First-principles data

optB88-vdW on rev-vdW-DF2 geometries gives an ordered monolayer of the phosphonic acid C4H11O3P (R-PO(OH)2 → RPO3H* + ½ H2, R = butyl) on bare CoSi2(111), ending in a Si-Co-Si trilayer (molecular coverage 3.28 nm⁻², 2 per periodic cell) (remark: not checked against measurements; noisy by about 0.05 eV) a work function of the unfunctionalized surface of 5.31 eV. optB88-vdW on rev-vdW-DF2 geometries predicts that an ordered monolayer of the sulfonic acid C6H6O3S (R-SO3H → RSO3* + ½ H2, R = phenyl) on pristine (0001) facet of Co (molecular coverage 3.17 nm⁻², 1 per periodic cell) (remark: not checked against measurements; noisy by about 0.05 eV) has a work function of the unfunctionalized surface of 5.23 eV. rev-vdW-DF2 gives an ordered monolayer of C6H6O (R-OH → RO* + ½ H2, R = phenyl) on clean (100) facet of TiN (molecular coverage 3.2 nm⁻², 2 per periodic cell) (remark: not checked against measurements) a work function of the unfunctionalized surface of 3.18 eV.